Simulation summary

LuYO3 (space group P2/m)
functional: r2SCAN+D3(BJ)
hole effective mass (harmonic mean over directions): 0.967 m0

ordered Cd0.4Hg0.6Te (space group R3m, #160), -1% biaxial strain in the (0001) plane
functional: Stillinger-Weber (force field)
remark: without LO-TO splitting
ω_max(Γ): 200 1/cm